Computed values

Q: What does GGA-PBE give for K3Cd2Cl7 (I4/mmm)?
A: The E_form is -1.55 eV atom⁻¹.

Q: What does LAK give for Ge₄ScBi₃Te₁₀ (Pm) (remark: doubtful: it includes the strain energy of another functional's geometry)?
A: The E_form is -0.17 eV atom⁻¹.

Q: What does rev-vdW-DF2 give for AlB₂N₃ (Fmm2)?
A: The distance from B to its farthest first-shell neighbor is 1.516 angstrom.

Task: estimate the LDA result for ordered Zr₀.₅Hf₀.₅N (P4/mmm).
Answer: volume per atom 11.3 A^3/atom

Q: What does GGA-PBE give for Cs2TeSe2 (Cmc21) (+0.8% uniaxial strain along [010])?
A: The hole effective mass (harmonic mean over directions) is 1.578 m₀, the elastic strain energy is 0.105 meV atom⁻¹ and the uniaxial tensile stress (negative in compression) is 0.151 GPa.

Task: estimate the GGA-PBEsol result for BaSrTi₂O₆ (Fm3̄m).
Answer: shear modulus (VRH average) 117.0 GPa, E_VRH 289.1 GPa, single-crystal elastic constant C11 332.6 GPa, single-crystal elastic constant C12 107.2 GPa and single-crystal elastic constant C44 119.9 GPa

Q: What does HSE06@PBE give for W3MoO12 (Pmm2) (-1.5% uniaxial strain along [001])?
A: The calculated bandgap is 2.00 eV.

Q: What does PET-MAD-S 1.6 (machine-learned potential) give for InAlPAs (R3m)?
A: The volume per atom is 24.3 A^3/atom.